First-principles data

O vacancy near the a-Al2O3/ZnO(11-20) interface, d = 5.3 Å from interface 1 into a-Al2O3, local coordination 3 × Al | HSE06 hybrid DFT (remark: one site in one model; this method missed its lab check) | 27Al isotropic hyperfine interaction at the main spin-bearing atom, charge state +1 530.9 MHz
O vacancy with 2 added H atoms near the amorphous Al2O3/amorphous SiO2 interface, distance from interface 1 into the amorphous Al2O3: 2.6 Å | HSE06 hybrid DFT (remark: one site in one model; the passivant doesn't stay bonded at the defect; this method missed its lab check) | 27Al isotropic hyperfine interaction at the main spin-bearing atom, charge state +1 1348.3 MHz
As vacancy near the interface of In0.5Al0.5As strained in-plane to the In0.5Ga0.5As(001) lattice, In0.5Al0.5As side of interface 2, d = 8.1 Å, NN = 2 Al + 2 In | HSE06 hybrid DFT (remark: one site in one model; this method missed its lab check) | 27Al isotropic hyperfine interaction at the main spin-bearing atom, charge state -2 276.7 MHz